KDyS2 in R-3m, Mg on Dy's site, in the growth that favours it most / r²SCAN+rVV10 with HSE06 band edges / ΔH_f (E_F = E_VBM + E_g/2): 0.18 eV
tetragonal stannous oxide in P4/nmm, No. 129, V_O-mediated S_O diffusion, q=+2 / DFT (r2SCAN) / E_m in the (0 0 1) plane: 0.79 eV / highest TS energy among impurity hops: 0.16 eV
ordered Hg0.75Zn0.25S in P-43m, No. 215, Hg monovacancy (V_Hg), at the chemical potential limit most favorable to the defect / r²SCAN+rVV10 with HSE06 band edges (remark: further charges may be stable) / ΔH_f (E_F = E_VBM + E_g/2): 1.77 eV
Sr2CoTaO6 in Fm-3m, (100) surface, ending in Sr2O2 over CoTaO4, from the bulk band edges / hybrid DFT (HSE06) / ionization potential (IP): 4.88 eV
Au3Sn2Sb2(20-1) slab in C2/m, No. 12, half a layer of Au termination above AuSb / r²SCAN+rVV10 / outward displacement of the outermost Au atoms relative to the slab centre: -0.93 angstrom
La2PdInO6 in P21/c, No. 14, neutral O monovacancy (V_O), 4e site (0.25, 0.69, 0.45), under O-rich conditions / DFT (r2SCAN) / E_f (unrelaxed): 3.99 eV / net magnetic moment change Δμ: 0.0 μB
Ba2FeNi2N2(001) slab in Cmce, No. 64, half a layer of Fe termination above Ba / DFT (r2SCAN) / direction-averaged surface stress (tensile positive): 1.5 N/m
ordered Hf0.75Zr0.25S2 in R-3m, No. 166, Zr monovacancy (V_Zr) / r²SCAN+rVV10 with HSE06 band edges / (2+/0) CTL above the VBM: 0.51 eV / (2+/0) CTL below the CBM: 1.20 eV / (0/2-) CTL above the VBM: 1.06 eV / (0/2-) CTL below the CBM: 0.64 eV / (2-/4-) CTL above the VBM: 1.36 eV / (2-/4-) CTL below the CBM: 0.34 eV
ScGeSe in P4/nmm, (101) surface, ending in Se over Ge / DFT (r2SCAN) / outward displacement of the outermost Se atoms relative to the slab centre: 0.27 angstrom
carbon in Fd-3m, No. 227, C-P pair (C_i–P_C) / DFT (r2SCAN) (remark: P_C–C_i(+1) is lower with its parts further apart; P_C–C_i(0) is lower with its parts further apart) / metastable (+/0) CTL above the VBM: 1.72 eV
CaSn0.75Zr0.25O3 in Pnma, No. 62, randomly mixed alloy / hybrid DFT (HSE06) / calculated bandgap energy: 4.75 eV
monocalcium aluminate in P21/m, No. 11, Ca self-interstitial (Ca_i) / hybrid DFT (HSE06) (remark: further charges may be stable) / (2+/+) CTL above the VBM: 6.04 eV / (2+/+) CTL below the CBM: 0.84 eV / (+/0) CTL above the VBM: 6.24 eV / (+/0) CTL below the CBM: 0.65 eV
LiCo2Ge(110) slab in Fm-3m, No. 225, LiCo2Ge termination above LiCo2Ge / DFT (r2SCAN) / outward displacement of the outermost Co atoms relative to the slab centre: -0.14 angstrom / outward displacement of the outermost Ge atoms relative to the slab centre: 0.10 angstrom / outward displacement of the outermost Li atoms relative to the slab centre: 0.71 angstrom
orthorhombic trilithium hexafluoroaluminate, substitutional Mg impurity at the Li site (Mg_Li), position 4a, x/a = 0.1, y/b = 0.05, z/c = 0 / r²SCAN with HSE06 band edges / number of unpaired electrons (q = +1): 0.00 / number of unpaired electrons (q = 0): 1 / number of unpaired electrons (q = -1): 0.00
rubidium tungstate in C2/m, No. 12, Rb self-interstitial (Rb_i) / r²SCAN with HSE06 band edges (remark: further charges may be stable) / luminescence band width at 300 K for capture of a hole by the defect with charge 0: 0.77 eV
CaAgScS3 in P21/m, N on S's site, site 2e at 0.57 0.25 0.37 / hybrid DFT (HSE06) / (0/-) CTL above the VBM: 0.02 eV / (0/-) CTL below the CBM: 1.54 eV
MgNb3O8 in Cm, (010) surface, ending in half a plane of MgNb3O8 over MgNb3O8 / DFT (r2SCAN) / surface energy γ: 0.88 J m⁻²
IGZO in P2/m, No. 10, Sn-F pair (Sn_In–F_O), ordered alloy / DFT (r2SCAN) / lowest total energy found for defects 3.98 Å apart minus that of the nearest pair in the +2 charge state: -0.25 eV / lowest total energy found for defects 3.99 Å apart minus that of the nearest pair in the +2 charge state: -0.24 eV
Ga2O3, Mn migration by the interstitial mechanism, β-phase, charge +2, unpaired electrons: 5 / RPA+ on HSE06's orbitals (remark: this method missed its lab check) / migration energy along the [0 1 0] direction: 0.66 eV
La2O2(O2) in C2/m, F on O's site, site 4i at 0.15 0 0.86, in equilibrium with the phases into which the crystal would decompose / r²SCAN with HSE06 band edges (remark: further charges may be stable) / charge-state -1 formation energy (E_F at the VB maximum): 2.99 eV
PbSnTe2(100) slab in P4/mmm, No. 123, half a layer of SnTe termination above PbTe, from the bulk band edges / r²SCAN+rVV10 / electron affinity χ: 4.02 eV
Mg3TeSe2 in Cc, No. 9, Mg monovacancy (V_Mg), 4a site (0.03, 0.41, 0.02), most favorable growth conditions for the defect / r²SCAN+rVV10 with HSE06 band edges / charge-state -2 formation energy (E_F at the VB maximum): 5.54 eV
Ag2CdSiTe4(101) slab in I-42m, No. 121, half a layer of Cd termination above Te, from the bulk band edges / hybrid DFT (HSE06) / electron affinity χ: 4.32 eV
BaSi2O2N2 in Pbcn, Ba vacancy / r²SCAN with HSE06 band edges (remark: further charges may be stable) / number of unpaired electrons (q = -1): 1 / number of unpaired electrons (q = -2): 0.00